| Formula | Space group | Case | Functional | Remark | Result |
|---|---|---|---|---|---|
| ruthenium monosilicide | Pm-3m | stretched along [111] with all other stress components relaxed to a constant 8 GPa hydrostatic pressure, stress and strain in excess of their hydrostatic values | DFT-r2SCAN | past the first instability in r2SCAN | strain enthalpy at 10% tensile strain 80.1 meV per atom; strain enthalpy at 12.5% tensile strain 117.4 meV per atom; strain enthalpy at 15% tensile strain 157.6 meV per atom; strain enthalpy at 17.5% tensile strain 199.5 meV per atom; strain enthalpy at 20% tensile strain 242.0 meV per atom; strain enthalpy at 22.5% tensile strain 284.5 meV per atom |
| ruthenium | Fm-3m | stretched along [111] with all other stress components relaxed to a constant 4 GPa hydrostatic pressure, stress and strain in excess of their hydrostatic values | DFT-r2SCAN | - | strain enthalpy at 1% tensile strain 2.5 meV per atom; strain enthalpy at 2.5% tensile strain 15.6 meV per atom |
| platinum dialuminide | Fm-3m | fluorite phase, constant 2 GPa hydrostatic tensile prestress, uniaxial tension along [100] with all other stresses relaxed, stress and strain measured from the prestressed state | DFT-r2SCAN | - | strain enthalpy at 1% tensile strain 0.5 meV per atom; strain enthalpy at 2.5% tensile strain 3.1 meV per atom; strain enthalpy at 5% tensile strain 11.8 meV per atom; strain enthalpy at 7.5% tensile strain 25.6 meV per atom |